Q: What does MS0 give for Rb2PdF5 (P4/mmm)?
A: The theoretical band gap is 0.00 eV.

Q: What does PET-OMat-S (machine-learned potential) give for Au3Sn6BiSb2 (C2/m)?
A: The energy of formation is -0.09 eV per atom.

Task: estimate the HSE06+D3 result for RhAlBr6 (C2).
Answer: mean distance from the Br site to its 2 nearest neighbours 2.482 Å

Task: estimate the DFT (r2SCAN) result for Li₃PTeSe₃ (Cm) (+0.75% biaxial strain in the (100) plane).
Answer: static permittivity 8.4

Task: estimate the mBJ result for VY₂PO₈ (I4̄m2).
Answer: theoretical band gap 3.71 eV

Task: estimate the hybrid DFT (HSE06) result for Pb₃GeSe₄ (P4/mmm).
Answer: theoretical smallest direct gap 0.544 eV and hole mass (harmonic mean over directions) 0.113 m_e

Task: estimate the DFT (r2SCAN) result for α-WC (+0.8% uniaxial strain along [0001]).
Answer: density of states within about 0.2 eV of the Fermi level 0.127 states/eV per atom, energy relative to the unstrained cell 1.930 meV/atom and uniaxial stress, positive in tension 7.351 GPa

Q: What does PBEsol+DMFT give for Co₃MnBa₂Sb₄ (C222)?
A: The largest lasting moment of a d shell in the paramagnet is 3.166 μB and the largest instantaneous moment of a d shell is 3.380 μB.

Task: estimate the DFT (LDA) result for Cu₃Ti₃SiGe₂ (P6̄2m).
Answer: density of states within about 0.2 eV of the Fermi level 0.729 states/eV per atom

Q: What does SevenNet-0 (machine-learned potential) give for BiTl₂YSe₄ (P2/m)?
A: The bulk modulus is 35 GPa.

Task: estimate the PBEsol+U result for Rh₂ZrHfAs₂ (P4̄m2).
Answer: hole mass (harmonic mean over directions) 0.325 m_e, shear modulus (Hill average) 62.63 GPa, Young's modulus (Hill average) 167.0 GPa, elastic constant C11 258.4 GPa and elastic constant C12 107.9 GPa

Task: estimate the HSEsol result for Mo₃Ta₂ (Fmmm) (remark: without LO-TO splitting).
Answer: top optical phonon 265 cm⁻¹

Task: estimate the rVV10 result for HfW2O8 (P-3m1) (remark: doubtful: it relaxed to a cell whose proportions differ from the given one's by over 8%).
Answer: volume 16.1 Å³ per atom

Q: What does v2-sregTM give for TiAl3-type Pd₃Ta (+3.6% uniaxial strain along [100])?
A: The density of states within about 0.2 eV of the Fermi level is 0.378 states/eV per atom and the mean Fermi velocity is 5.140 10⁵ m/s.

Q: What does rMGGAC give for AgYTe₂ (P3m1)?
A: The theoretical band gap is 1.65 eV.

Q: What does DFT (r2SCAN) give for Al₂InB₂N₅ (Imm2) (-1.5% uniaxial strain along [001])?
A: The lowest optical phonon at the zone centre (negative if imaginary) is 135.7 cm⁻¹.

Task: estimate the PET-MAD-S 1.6 (machine-learned potential) result for BaMgPd2Zn (I-4m2) (remark: without LO-TO splitting).
Answer: top optical phonon 262 cm⁻¹

Task: estimate the r²SCAN+SOC result for AlTa₈ (I4/mmm) (+0.5% biaxial strain in the (001) plane).
Answer: density of states within about 0.2 eV of the Fermi level 1.006 states/eV per atom, energy relative to the unstrained cell 0.683 meV/atom and mean in-plane stress, positive in tension 0.953 GPa

Task: estimate the hybrid DFT (HSE06) result for SnCu₅ (C2/m).
Answer: energy of formation -0.02 eV per atom

Q: What does SG4 give for Ge₃Si₂C (P3m1)?
A: The elastic Debye temperature is 448.9 K.

Q: What does DFT (r2SCAN) give for Zn₂Cu₂La (I4/mmm) (+3% biaxial strain in the (110) plane)?
A: The strain normal to the (110) plane is -4.739 %.

Q: What does DFT (LDA) give for Li2CdCl2Br2 (Cmmm) (remark: doubtful: it includes the strain energy of another functional's geometry)?
A: The energy of formation is -1.58 eV per atom.

Task: estimate the hybrid DFT (HSE06) result for HfNbRuZn (I4/mmm).
Answer: theoretical band gap 0.00 eV

Q: What does DFT (PBEsol) give for HfZr₃CN₃ (I4mm)?
A: The elastic constant C33 is 561.8 GPa, the elastic constant C44 is 144.2 GPa, the Poisson's ratio (Hill average) is 0.231, the longitudinal speed of sound in a polycrystal is 7.500 km/s, the transverse speed of sound in a polycrystal is 4.438 km/s and the elastic Debye temperature is 640.5 K.

Q: What does r²SCAN-L give for ZrHfGeN (P6̄m2)?
A: The density of states within about 0.2 eV of the Fermi level is 0.391 states/eV per atom.

Task: estimate the rVV10 result for MoNbS₄ (Pm) (remark: doubtful: the cell and its end members may not have kept one structure).
Answer: energy of mixing from MoS2 and NbS2 in the R3m structure 4.658 meV/atom

Task: estimate the PBEsol+D3(BJ) result for In₅As₃S₂O (Pmm2) (remark: doubtful: it includes the strain energy of another functional's geometry).
Answer: energy of formation -0.40 eV per atom

Q: What does DFT (r2SCAN) give for Sc3Zn2Ga (P-3m1) (-0.8% biaxial strain in the (0001) plane)?
A: The density of states within about 0.2 eV of the Fermi level is 0.673 states/eV per atom, the energy relative to the unstrained cell is 1.621 meV/atom and the mean in-plane stress, positive in tension is -1.741 GPa.

Q: What does DFT (PBEsol) give for Zr₂TiMgC (P4/mmm) (on the lattice of MgScZr2C)?
A: The density of states within about 0.2 eV of the Fermi level is 0.619 states/eV per atom, the Drude plasma energy (mean over directions) is 3.396 eV, the Drude plasma energy (in the basal plane) is 3.352 eV, the Drude plasma energy (along c) is 3.482 eV, the resistivity times mean free path, ρλ (mean over directions) is 15.98 10⁻¹⁶ Ω m² and the resistivity times mean free path, ρλ (in the basal plane) is 17.04 10⁻¹⁶ Ω m².

Task: estimate the PET-OMAD-S (machine-learned potential) result for HfIrCuSn (I-4m2) (remark: doubtful: the cell is unstable against strain in DFT).
Answer: bulk modulus 168 GPa

Q: What does DFT (LDA) give for Zn₄AgInY₆ (I4/mmm) (remark: doubtful: it includes the strain energy of another functional's geometry)?
A: The energy of mixing from Y3AgZn2 and Y3InZn2 in the P4/mmm structure is 11.22 meV/atom.

Q: What does PET-OMAD-S (machine-learned potential) give for AlIn₂PAs₂ (Cm)?
A: The energy of formation is -0.29 eV per atom.